Computed values

compound; symmetry; system; method; remark; highest optical phonon frequency at Γ [1/cm]
ω-Ti; -; at 2 GPa; DFT-PBE; without LO-TO splitting; 223
Al2NP; P3m1, trigonal; +2% biaxial strain in the (0001) plane; AM05; without LO-TO splitting; 646
CdHgI4; P-4m2; -; PET-MAD-S 1.6+D3(BJ) (machine-learned potential); without LO-TO splitting; 163
TaWMoS6; -; ultrathin sheet, -1.2% biaxial strain in its plane; DFT (r2SCAN); without LO-TO splitting; 431
TiSi; Cmmm, orthorhombic; +3.38% shear strain between [010] and [001]; PET-OMAD-S (machine-learned potential); without LO-TO splitting; 371
Li2Ta2O3Te3; R3, rhombohedral; -; MACE-MPA-0 (machine-learned potential); without LO-TO splitting; 557
ScNbO4; Cmmm, orthorhombic; -; MACE-MPA-0 (machine-learned potential); without LO-TO splitting; 745
MoSTe; R3m, rhombohedral; +1% uniaxial strain along [1-100]; PET-OMat-S+D3(BJ) (machine-learned potential); without LO-TO splitting; 423